First-principles data

formula & symmetry & case & functional & remark & result \\
\hline
Ba$_2$Pd$_2$SiGe$_5$ & Amm2, #38 & - & r2SCAN & - & density of states within about 0.4 eV of the Fermi level 0.342 states/eV per atom; shear modulus (Hill average) 41.15 GPa; Young's modulus (Hill average) 104.8 GPa; highest zone-centre vibration of the computed cell 269.0 cm⁻¹; energy of mixing from BaPdSi3 and BaPdGe3 in the I4mm structure 2.988 meV/atom; Poisson's ratio (Hill average) 0.273 \\
YMn2SnSi & Cmcm & - & AM05 & - & density of states within about 0.4 eV of the Fermi level 0.932 states/eV per atom; spin polarisation near the Fermi level -13.62 %; largest spin moment on one atom 2.786 μB \\
Ta$_3$P$_5$ & Cmcm, #63 & (010) in-plane biaxial strain of +1.5% & vdW-DF-cx & - & density of states within about 0.4 eV of the Fermi level 0.524 states/eV per atom \\
Ir$_2$SiGe$_3$ & Pm, #6 & - & HSE12s & - & density of states within about 0.4 eV of the Fermi level 0.280 states/eV per atom; energy of mixing from IrGe2 and IrSi2 in the Pnnm structure -2.039 meV/atom \\
CrIr$_3$ & Pm-3m, #221 & - & TASK & doubtful & density of states within about 0.4 eV of the Fermi level 0.736 states/eV per atom; spin polarisation near the Fermi level 28.06 %; largest spin moment on one atom 2.988 μB \\
K$_3$HfZr$_2$Te$_6$ & Cm, #8 & - & HSE06 & - & density of states within about 0.4 eV of the Fermi level 0.432 states/eV per atom; energy of mixing from KZrTe2 and KHfTe2 in the R3m structure -2.054 meV/atom \\
WTi$_5$C$_4$Si$_2$ & P3m1, #156 & - & HSE06 & - & density of states within about 0.4 eV of the Fermi level 0.239 states/eV per atom \\
Ca$_2$RhPdZn & Cm, #8 & - & SOGGA11 & - & density of states within about 0.4 eV of the Fermi level 0.444 states/eV per atom \\